## cubic HfNiBi in F-43m, no. 216, biaxially strained by +3% in the (110) plane
SevenNet-0 (machine-learned potential) results
energy relative to the unstrained structure: 10.32 meV per atom
half-trace of the in-plane stress tensor (compression negative): 2.701 GPa

## rhombohedral GaBiTe₂ in R-3m, no. 166
r2SCAN results
enthalpy of formation: -0.21 eV/atom

## Ca2SiO4 in Fddd
LDA results
average electron effective mass: 0.49 m₀

## monoclinic Mg₂SnO₄ in C2/m, no. 12
r2SCAN results
V/N: 12.6 Å^3/atom

## BaTa2O6 in P-31m, +3% biaxial strain in the (11-20) plane
r2SCAN results
perpendicular strain ε_⊥ along the (11-20) normal: -2.412 %

## trigonal LiAlTe₂ in P-3m1, no. 164
PBEsol results
enthalpy of formation: -0.63 eV/atom

## tetragonal Mn₄Al₃Si in P4/mmm, no. 123
PBEsol results
softest optical mode frequency at q = 0 (negative if unstable): 126.7 cm^-1

## orthorhombic Zr₃In in Pmmm, no. 47
HSE06 results
enthalpy of formation: -0.20 eV/atom

## orthorhombic VMoSiGe in Pmm2, no. 25
PET-OMAD-S (machine-learned potential) results
VRH shear modulus G: 71.66 GPa
E_Hill: 188.7 GPa
Hill-averaged Poisson ratio: 0.316
polycrystalline P-wave velocity: 6.096 km/s
polycrystalline transverse sound velocity: 3.159 km/s
Debye characteristic temperature from elastic data: 433.6 K

## Na2InGaSe4 in I-4
PBE0-1/3 results
calculated min. direct gap: 3.835 eV

## tetragonal YPt₃Ge in P4mm, no. 99
r2SCAN+SOC results
enthalpy of formation: -0.95 eV/atom

## hexagonal SrPdMg in P-6m2, no. 187, in the SrPdIn lattice
r2SCAN results
basal-plane ρλ: 14.76 10⁻¹⁶ Ω m²
c-axis resistivity scaling figure of merit (ρ_0λ): 23.29 10⁻¹⁶ Ω m²

## trigonal Ga₃Al₃P₂Sb₄ in P3m1, no. 156, uniaxial strain ∥ [11-20]: +1.5%
r2SCAN results
energy relative to the unstrained structure: 1.521 meV per atom
σ (uniaxial, tension positive): 1.334 GPa

## tetragonal Sc₃NiAu₂ in P4/mmm, no. 123
r2SCAN results
D(E) averaged from about 0.2 eV below to about 0.2 eV above E_F: 0.656 states/eV per atom
ħω_p (directional average): 5.602 eV
free-carrier plasma energy in the ab plane: 6.003 eV
directionally averaged resistivity–mean free path product: 9.663 10⁻¹⁶ Ω m²
basal-plane ρλ: 8.711 10⁻¹⁶ Ω m²
c-axis resistivity scaling figure of merit (ρ_0λ): 12.36 10⁻¹⁶ Ω m²

## triclinic In₂LuAlSe₂S₄ in P1, no. 1
r2SCAN results
average electron effective mass: 0.22 m₀

## cubic Li₂PtH₆ in Fm-3m, no. 225, biaxially strained by +3.6% in the (001) plane
LDA results
energy relative to the unstrained structure: 4.127 meV per atom
half-trace of the in-plane stress tensor (compression negative): 2.432 GPa